Crystal, Symmetry, Functional, Remark, Theoretical bandgap [eV]
CaLaAuSe₃, "Cmcm, no. 63", r2SCAN+rVV10, -, 1.51
TmMoO4F, P21/c, HSE06, 4f levels left out, 5.23